Computed values

Within HSE06 + spin-orbit coupling, holes in Mg2OS (Pmmn) is found to have a S (300 K, doping 1e+18 cm⁻³) of 613 uV/K, a S (300 K, doping 1e+19 cm⁻³) of 415 uV/K, a S (300 K, doping 1e+20 cm⁻³) of 217 uV/K and a S (300 K, doping 1e+21 cm⁻³) of 48 uV/K. Electron transport in HfSn(PO4)2 (C2/m, monoclinic) was studied in r2SCAN + spin-orbit coupling, where its S (300 K, doping 1e+18 cm⁻³) equals -739 uV/K, its S (300 K, doping 1e+19 cm⁻³) equals -541 uV/K, its S (300 K, doping 1e+20 cm⁻³) equals -342 uV/K and its S (300 K, doping 1e+21 cm⁻³) equals -143 uV/K. Within r2SCAN + spin-orbit coupling, electron transport in BaZnSi (P6_3/mmc, hexagonal) (remark: The undoped crystal's own electrons and holes change the coefficient by 10 μV/K or more up to 10²¹ per cm³ at 300 K, up to 10²¹ at 600 K and up to 10²¹ at 900 K, and the second set's often at heavier doping and lower temperature too. Those values, of which some even have their sign reversed, hang on the overlap, and on giving electrons and holes the same relaxation time. r2SCAN can close a real gap. HSE06 gives these bands no gap) is found to have a S (300 K, doping 1e+18 cm⁻³) of -2 uV/K, a S (300 K, doping 1e+19 cm⁻³) of -2 uV/K, a S (300 K, doping 1e+20 cm⁻³) of -2 uV/K and a S (300 K, doping 1e+21 cm⁻³) of -3 uV/K. Within HSE06 + spin-orbit coupling, p-type carriers in IrSbSe (Pca2_1, orthorhombic) is found to have a S (300 K, doping 1e+18 cm⁻³) of 591 uV/K, a S (300 K, doping 1e+19 cm⁻³) of 395 uV/K, a S (300 K, doping 1e+20 cm⁻³) of 213 uV/K and a S (300 K, doping 1e+21 cm⁻³) of 72 uV/K. P-type carriers in Ba4As2S (I-42d, tetragonal) was studied in HSE06 + spin-orbit coupling, where its S (300 K, doping 1e+18 cm⁻³) equals 542 uV/K, its S (300 K, doping 1e+19 cm⁻³) equals 352 uV/K, its S (300 K, doping 1e+20 cm⁻³) equals 186 uV/K and its S (300 K, doping 1e+21 cm⁻³) equals 39 uV/K. Electron transport in KP (P2_12_12_1, orthorhombic) was studied in r2SCAN + spin-orbit coupling, where its S (300 K, doping 1e+18 cm⁻³) equals -478 uV/K, its S (300 K, doping 1e+19 cm⁻³) equals -283 uV/K, its S (300 K, doping 1e+20 cm⁻³) equals -112 uV/K and its S (300 K, doping 1e+21 cm⁻³) equals -33 uV/K. Electron transport in Bi2O2S (Pnnm, orthorhombic) was studied in HSE06 + spin-orbit coupling, where its S (300 K, doping 1e+18 cm⁻³) equals -314 uV/K, its S (300 K, doping 1e+19 cm⁻³) equals -137 uV/K and its S (300 K, doping 1e+20 cm⁻³) equals -38 uV/K. P-type carriers in NiP (Pbca, orthorhombic) was studied in r2SCAN + spin-orbit coupling (remark: The undoped crystal's own electrons and holes change the coefficient by 10 μV/K or more up to 10²¹ per cm³ at 300 K, up to 10²¹ at 600 K and up to 10²¹ at 900 K, and the second set's often at heavier doping and lower temperature too. Those values, of which some even have their sign reversed, hang on the overlap, and on giving electrons and holes the same relaxation time. r2SCAN can close a real gap. HSE06 gives these bands no gap), where its S (300 K, doping 1e+18 cm⁻³) equals -4 uV/K, its S (300 K, doping 1e+19 cm⁻³) equals -4 uV/K, its S (300 K, doping 1e+20 cm⁻³) equals -4 uV/K and its S (300 K, doping 1e+21 cm⁻³) equals -1 uV/K. Within r2SCAN + spin-orbit coupling, holes in half-Heusler YNiBi (F-43m) (remark: The undoped crystal's own electrons and holes change the coefficient by 10 μV/K or more up to 10¹⁸ per cm³ at 300 K, up to 10¹⁹ at 600 K and up to 10²⁰ at 900 K, and the second set's often at heavier doping and lower temperature too. Those values, of which some even have their sign reversed, hang on the gap, and on giving electrons and holes the same relaxation time. HSE06 gives these bands a gap of 0.17 eV) is found to have a S (300 K, doping 1e+18 cm⁻³) of 298 uV/K, a S (300 K, doping 1e+19 cm⁻³) of 240 uV/K, a S (300 K, doping 1e+20 cm⁻³) of 87 uV/K and a S (300 K, doping 1e+21 cm⁻³) of 26 uV/K. Within HSE06 + spin-orbit coupling, p-type carriers in Zr2Ni2InSb (I-42d, tetragonal) is found to have a S (300 K, doping 1e+18 cm⁻³) of 656 uV/K, a S (300 K, doping 1e+19 cm⁻³) of 458 uV/K, a S (300 K, doping 1e+20 cm⁻³) of 261 uV/K and a S (300 K, doping 1e+21 cm⁻³) of 86 uV/K. Within r2SCAN + spin-orbit coupling, holes in BaSi6N8 (Imm2) is found to have a S (300 K, doping 1e+18 cm⁻³) of 668 uV/K, a S (300 K, doping 1e+19 cm⁻³) of 470 uV/K, a S (300 K, doping 1e+20 cm⁻³) of 276 uV/K and a S (300 K, doping 1e+21 cm⁻³) of 117 uV/K. Within r2SCAN + spin-orbit coupling, electron transport in Y3TaO7 (Cmcm, orthorhombic) is found to have a S (300 K, doping 1e+18 cm⁻³) of -628 uV/K, a S (300 K, doping 1e+19 cm⁻³) of -431 uV/K, a S (300 K, doping 1e+20 cm⁻³) of -244 uV/K and a S (300 K, doping 1e+21 cm⁻³) of -85 uV/K. Electron transport in trigonal Ge2Sb2Te5 was studied in HSE06 + spin-orbit coupling, where its S (300 K, doping 1e+18 cm⁻³) equals -310 uV/K, its S (300 K, doping 1e+19 cm⁻³) equals -169 uV/K, its S (300 K, doping 1e+20 cm⁻³) equals -68 uV/K and its S (300 K, doping 1e+21 cm⁻³) equals -60 uV/K. P-type carriers in LaSbO4 (P2_1/c, monoclinic) was studied in r2SCAN + spin-orbit coupling, where its S (300 K, doping 1e+18 cm⁻³) equals 617 uV/K, its S (300 K, doping 1e+19 cm⁻³) equals 421 uV/K, its S (300 K, doping 1e+20 cm⁻³) equals 241 uV/K and its S (300 K, doping 1e+21 cm⁻³) equals 123 uV/K. Within HSE06 + spin-orbit coupling, electron transport in Ba3Al2S6 (C2/c, monoclinic) is found to have a S (300 K, doping 1e+18 cm⁻³) of -595 uV/K, a S (300 K, doping 1e+19 cm⁻³) of -398 uV/K, a S (300 K, doping 1e+20 cm⁻³) of -206 uV/K and a S (300 K, doping 1e+21 cm⁻³) of -64 uV/K. Within r2SCAN + spin-orbit coupling, electrons in Y2(CN2)3 (R-3c) is found to have a S (300 K, doping 1e+18 cm⁻³) of -682 uV/K, a S (300 K, doping 1e+19 cm⁻³) of -484 uV/K, a S (300 K, doping 1e+20 cm⁻³) of -288 uV/K and a S (300 K, doping 1e+21 cm⁻³) of -114 uV/K. Within HSE06, p-type carriers in SmAsO4 (I4_1/amd, tetragonal) is found to have a S (300 K, doping 1e+18 cm⁻³) of 777 uV/K, a S (300 K, doping 1e+19 cm⁻³) of 579 uV/K, a S (300 K, doping 1e+20 cm⁻³) of 381 uV/K and a S (300 K, doping 1e+21 cm⁻³) of 188 uV/K. Within r2SCAN + spin-orbit coupling, electron transport in SrZnSn (P6_3/mmc, hexagonal) (remark: The undoped crystal's own electrons and holes change the coefficient by 10 μV/K or more up to 10²¹ per cm³ at 300 K, up to 10²¹ at 600 K and up to 10²¹ at 900 K, and the second set's often at heavier doping and lower temperature too. Those values hang on the overlap, and on giving electrons and holes the same relaxation time. r2SCAN can close a real gap. HSE06 gives these bands no gap) is found to have a S (300 K, doping 1e+18 cm⁻³) of -21 uV/K, a S (300 K, doping 1e+19 cm⁻³) of -22 uV/K, a S (300 K, doping 1e+20 cm⁻³) of -31 uV/K and a S (300 K, doping 1e+21 cm⁻³) of -53 uV/K. Within HSE06 + spin-orbit coupling, electron transport in Hg2SnSiP4 (I-4, tetragonal) is found to have a S (300 K, doping 1e+18 cm⁻³) of -190 uV/K, a S (300 K, doping 1e+19 cm⁻³) of -62 uV/K and a S (300 K, doping 1e+20 cm⁻³) of -47 uV/K. Electrons in Cs2SnAs2 (Ibam) was studied in r2SCAN + spin-orbit coupling, where its S (300 K, doping 1e+18 cm⁻³) equals -670 uV/K, its S (300 K, doping 1e+19 cm⁻³) equals -472 uV/K, its S (300 K, doping 1e+20 cm⁻³) equals -277 uV/K and its S (300 K, doping 1e+21 cm⁻³) equals -101 uV/K. Electrons in ZnInPS (R3m) was studied in HSE06 + spin-orbit coupling, where its S (300 K, doping 1e+18 cm⁻³) equals -261 uV/K, its S (300 K, doping 1e+19 cm⁻³) equals -99 uV/K and its S (300 K, doping 1e+20 cm⁻³) equals -27 uV/K. P-type carriers in BaCa(BO3)F (Cm, monoclinic) was studied in r2SCAN + spin-orbit coupling, where its S (300 K, doping 1e+18 cm⁻³) equals 665 uV/K, its S (300 K, doping 1e+19 cm⁻³) equals 467 uV/K, its S (300 K, doping 1e+20 cm⁻³) equals 272 uV/K and its S (300 K, doping 1e+21 cm⁻³) equals 90 uV/K. P-type carriers in Ag2BiScSe4 (P2/m, monoclinic) was studied in r2SCAN + spin-orbit coupling (remark: The undoped crystal's own electrons and holes change the coefficient by 10 μV/K or more up to 10¹⁸ per cm³ at 600 K and up to 10¹⁹ at 900 K, and the second set's often at heavier doping and lower temperature too. Those values hang on the gap, and on giving electrons and holes the same relaxation time. r2SCAN usually makes a gap too narrow. HSE06 gives these bands a gap of 0.70 eV), where its S (300 K, doping 1e+18 cm⁻³) equals 331 uV/K, its S (300 K, doping 1e+19 cm⁻³) equals 156 uV/K, its S (300 K, doping 1e+20 cm⁻³) equals 70 uV/K and its S (300 K, doping 1e+21 cm⁻³) equals 43 uV/K. Electron transport in Sb2Se3 (P2_1/m, monoclinic) was studied in r2SCAN + spin-orbit coupling (remark: The undoped crystal's own electrons and holes change the coefficient by 10 μV/K or more up to 10¹⁹ per cm³ at 600 K and up to 10¹⁹ at 900 K, and the second set's often at heavier doping and lower temperature too. Those values, of which some even have their sign reversed, hang on the gap, and on giving electrons and holes the same relaxation time. r2SCAN usually makes a gap too narrow. HSE06 gives these bands a gap of 0.42 eV), where its S (300 K, doping 1e+18 cm⁻³) equals -294 uV/K, its S (300 K, doping 1e+19 cm⁻³) equals -127 uV/K, its S (300 K, doping 1e+20 cm⁻³) equals -73 uV/K and its S (300 K, doping 1e+21 cm⁻³) equals -35 uV/K.